formula & space group & method & remark & result \\
\hline
Fm-3m CaF2(110) on R3c BiFeO3(11-20) & - & r2SCAN+rVV10 & - & separation work 1.12 J m-2; shortest nearest-neighbor distance across the interface 2.27 angstrom; dipole potential step across the interface -0.668 eV \\
Tm (10$\bar{1}$0)/PtP$_2$ (100) & - & r2SCAN+rVV10 & - & shortest nearest-neighbor distance across the interface 2.64 angstrom; dipole potential step across the interface -1.78 eV \\
junction between AlAs$_{0.375}$Sb$_{0.625}$ and Hg$_{0.4375}$Zn$_{0.5625}$Se$_{0.3125}$Te$_{0.6875}$, coherently strained to (110)-oriented ZnTe & - & HSE06+SOC & this method failed a lab check: barrier for electrons & CBO (Hg$_{0.4375}$Zn$_{0.5625}$Se$_{0.3125}$Te$_{0.6875}$ relative to AlAs$_{0.375}$Sb$_{0.625}$) -0.804 eV \\
cubic CdS (110)/InAs (110) stack & - & r2SCAN+rVV10 with HSE06 band edges & - & VBO (CdS relative to InAs) -1.31 eV; CBO (CdS relative to InAs) 0.505 eV \\
Fd-3m ScNi2(111) on Fm-3m CdF2(111), fit 2 & - & r2SCAN+rVV10 & - & shortest nearest-neighbor distance across the interface 2.00 angstrom; dipole potential step across the interface -0.545 eV \\
V2Be & I4/mcm & r²SCAN & - & density ρ 5.18 g/cm^3; energy of cohesion 4.45 eV/atom; total density of states (TDOS) at E$_F$ 0.469 per eV per atom \\
SrF$_2$ (111)/Mg$_2$NF (101), fit 2 & - & r2SCAN+rVV10 & - & separation work 0.694 J m-2; shortest nearest-neighbor distance across the interface 1.97 angstrom; dipole potential step across the interface -0.204 eV \\
Hf3Ti3Ge2B & P-62m & r²SCAN & - & net magnetization 0.00 μB per atom \\
GaP (110)–Dy interface & - & r2SCAN with HSE06 band edges & this method failed a lab check: a barrier's change between two contacts on one III–V crystal; this method failed a lab check: a barrier's change between two nitrides or other such compounds on Si or Ge; 4f levels left out & Schottky barrier height for electrons 1.29 eV; Schottky barrier height for holes 0.948 eV \\
MoTeSe on ZrS2 & - & HSE06 with r2SCAN's spin-orbit shift & - & calculated energy gap of ZrS$_2$ 1.98 eV; calculated energy gap of MoTeSe 1.59 eV \\
CsF (100)/cubic SrZrO$_3$ (100) & - & r2SCAN+rVV10 & - & separation work 1.57 J m-2; shortest nearest-neighbor distance across the interface 2.22 angstrom; dipole potential step across the interface -1.47 eV \\
tetragonal Th$_3$GeO$_4$ & P4/mmm, no. 123 & GGA-PBEsol & - & formation energy from the elements -3.11 eV/atom \\